Simulation summary

V_O+H complex in a-InSbO with In:Sb = 5:1, charge -1, with H bonded to In at 1.76 Å, and 2.47 Å from the nearest O | r²SCAN (remark: a learned potential made the glass; this method's wavenumbers just missed their lab check) | highest-frequency H vibrational mode (harmonic): 1618 cm⁻¹ | net charge on H by Bader partitioning: -0.41 e
an O vacancy holding one H in amorphous In-Hf-Zn oxide (In:Hf:Zn = 3:1:2), charge -1, with H bonded to Zn at 1.63 Å, Hf at 2.16 Å, and 2.52 Å from the nearest O | r²SCAN (remark: a learned potential made the glass; this method's wavenumbers just missed their lab check) | highest-frequency H vibrational mode (harmonic): 1643 cm⁻¹ | net charge on H by Bader partitioning: -0.52 e
interstitial H in amorphous Al-Sn-Zn-O with an Al:Sn:Zn atomic ratio of 1:2:4, charge -1, with H bonded to Sn at 1.71 Å, and 2.46 Å from the nearest O | r²SCAN (remark: a learned potential made the glass; this method's wavenumbers just missed their lab check) | highest-frequency H vibrational mode (harmonic): 1837 cm⁻¹ | net charge on H by Bader partitioning: -0.33 e